Simulation summary

Calculations on Li on C's site in 3C-SiC in F-43m (charge +1, 2 unpaired electrons, Li relaxed off the site, like an interstitial beside a vacancy) with DFT-PBEsol (remark: from a small supercell, whose images affect the defect strongly; rough, as an atom is too loosely held to be harmonic; sensitive to a small gap between the defect's levels) yield a k_stretch(Li–C) for the 3 nearest C neighbouring Li or its starting site of 3.7 eV/Å², a stretching constant k(Li–Si) for the nearest Si among atoms neighboring Li or its starting site of 5.0 eV/Å², a Li–Si bond-stretching force constant k (2nd–3rd closest Si among the neighbours of Li and of its original site) of 4.6 eV/Å², a Li–Si stretching force constant for the 4th to 5th nearest Si among the neighbors of Li and of its initial site of 3.3 eV/Å², a stretching constant k(Li–Si) for the 6th nearest Si among atoms neighboring Li or its starting site of 3.3 eV/Å² and a stretching constant k(Li–Si) for the 7th nearest Si among atoms neighboring Li or its starting site of -0.1 eV/Å².